| crystal | space group | functional | CBM effective mass [m_e] | experiment |
|---|---|---|---|---|
| lead hafnium oxide | #161 | r2SCAN | 0.39 | - |
| rubidium magnesium triiodide | #194 | r2SCAN+rVV10 | 0.51 | - |
| Rb4TiO4 (rubidium titanium oxide) | #82 | r2SCAN | 0.64 | - |
| Sr2Cu2CoO2Se2 | #139 | r2SCAN | 0.98 | - |
| indium thiobromide | #59 | r2SCAN | 0.55 | - |
| NaInO2 | R-3m | r2SCAN | 0.31 | - |
| SiTeS | #9 | r2SCAN+rVV10 | 0.73 | - |
| Pb2In2IBr5 | P1 | r2SCAN | 0.68 | - |
| KSnAs3O6 | #146 | r2SCAN | 1.22 | - |
| lithium metaplumbate | #15 | r2SCAN | 0.38 | - |
| NaYI4 (sodium yttrium iodide) | #10 | r2SCAN | 1.02 | - |
| double perovskite La2FeCrO6 | R-3 | r2SCAN+U | 4.45 | - |
| Cr4TaN5 (chromium tantalum nitride) | #187 | r2SCAN | 1.39 | - |
| copper monoiodide | #63 | r2SCAN+rVV10 | 0.27 | CuI (F-43m): electron mass = 0.33 m_e (weighted average over directions) |
| FePS | P21/c | r2SCAN | 2.02 | - |
| SnAsI | #160 | r2SCAN | 0.26 | - |
| NaSrSb (sodium strontium antimonide) | #62 | r2SCAN | 0.60 | - |
| Ca2GaSeBr5 | #156 | r2SCAN+rVV10 | 0.25 | - |
| InTe | R-3m | r2SCAN | 0.15 | InTe (tetragonal, I4/mcm): electron mass = 0.09 m_e |
| lead metagermanate | #148 | r2SCAN | 0.85 | - |
| calcite-type aluminium orthoborate | - | r2SCAN | 1.04 | - |
| Ca2Ga2O5 (calcium gallium oxide) | #46 | r2SCAN | 0.34 | - |
| Li2Sn2O5 (lithium tin oxide) | #12 | r2SCAN | 0.41 | - |
| potassium hexahydridoplatinate(IV) | #225 | r2SCAN | 0.58 | - |